Calculated properties

With GFN1-xTB (tight binding), we obtain for Ga5NP3As (Cm) a frequency of the lowest Γ-point optical mode (negative values denote imaginary frequencies) of 63.25 cm^-1.